PBEsol run on Rb3CoH6 [Fm-3m] (remark: doubtful) finished: Poisson's ratio (Hill average) = 0.245, longitudinal speed of sound in a polycrystal = 3.606 km/s, transverse speed of sound in a polycrystal = 2.095 km/s, elastic Debye temperature = 281.2 K
HSE06 run on PbSrO3 [Pm-3m, no. 221] finished: Poisson's ratio (Hill average) = 0.275, longitudinal speed of sound in a polycrystal = 5.487 km/s, transverse speed of sound in a polycrystal = 3.057 km/s, elastic Debye temperature = 411.3 K
optPBE-vdW run on AlWBa2O6 [Fm-3m, no. 225] finished: Poisson's ratio (Hill average) = 0.264, longitudinal speed of sound in a polycrystal = 6.199 km/s, transverse speed of sound in a polycrystal = 3.508 km/s, elastic Debye temperature = 496.5 K
r2SCAN run on Lu4NO3 [Pm-3m, no. 221] finished: Poisson's ratio (Hill average) = 0.240, longitudinal speed of sound in a polycrystal = 5.043 km/s, transverse speed of sound in a polycrystal = 2.951 km/s, elastic Debye temperature = 416.1 K
r2SCAN run on antifluorite Rb2O [Fm-3m, no. 225] finished: Poisson's ratio (Hill average) = 0.333, longitudinal speed of sound in a polycrystal = 3.225 km/s, transverse speed of sound in a polycrystal = 1.613 km/s, elastic Debye temperature = 182.7 K
PBEsol run on Au7Nb [Fm-3m, no. 225] finished: Poisson's ratio (Hill average) = 0.436, longitudinal speed of sound in a polycrystal = 3.432 km/s, transverse speed of sound in a polycrystal = 1.154 km/s, elastic Debye temperature = 151.6 K
HSE06 run on Sc4NO3 [Pm-3m, no. 221] finished: Poisson's ratio (Hill average) = 0.220, longitudinal speed of sound in a polycrystal = 9.202 km/s, transverse speed of sound in a polycrystal = 5.511 km/s, elastic Debye temperature = 817.5 K
PBEsol run on TaRuPd4 [F-43m], on the lattice of TaRuNi4 finished: Poisson's ratio (Hill average) = 0.345, longitudinal speed of sound in a polycrystal = 7.798 km/s, transverse speed of sound in a polycrystal = 3.792 km/s, elastic Debye temperature = 557.0 K
rVV10 run on Ne [Fm-3m], at 4 GPa finished: Poisson's ratio (Hill average) = 0.349
LDA run on AlIrTiCa [F-43m, no. 216] finished: Poisson's ratio (Hill average) = 0.325, longitudinal speed of sound in a polycrystal = 5.198 km/s, transverse speed of sound in a polycrystal = 2.644 km/s, elastic Debye temperature = 350.4 K
PET-OMat-S (machine-learned potential) run on PbCdAu2S3Te [Cm, no. 8], fixed Ag2CdPbS3Te cell finished: Poisson's ratio (Hill average) = 0.394, longitudinal speed of sound in a polycrystal = 2.249 km/s, transverse speed of sound in a polycrystal = 0.942 km/s, elastic Debye temperature = 104.3 K
PBEsol+U run on CdSr3O4 [Pm-3m, no. 221] finished: Poisson's ratio (Hill average) = 0.255, longitudinal speed of sound in a polycrystal = 5.592 km/s, transverse speed of sound in a polycrystal = 3.206 km/s, elastic Debye temperature = 422.1 K